DFT results

Calculations on SnGeSi2O8 in Pmmm (uniaxial strain ε = +2.4% along [010]) with DFT (PBEsol) yield a hole conductivity effective mass (directional harmonic mean) of 1.433 m₀, a strain energy of 7.017 meV/atom and a uniaxial normal stress (compression negative) of 10.12 GPa.
Calculations on ScYN2 in P4/mmm with DFT (PBE) yield a G_VRH of 132.9 GPa, an isotropic Young's modulus in the Voigt–Reuss–Hill (VRH) scheme of 318.4 GPa, a C11 of 353.9 GPa, a C12 of 79.96 GPa, a C13 of 91.40 GPa and a C33 of 348.3 GPa.
Calculations on ScPS4 in I-4 with DFT (PBEsol) yield an E_f of -0.81 eV atom⁻¹.
With PBE+D3(BJ), we obtain for HfZrCl8 in P-1 (-1.2% (100) biaxial strain) (remark: doubtful) an electron band mass of 4.47 m₀.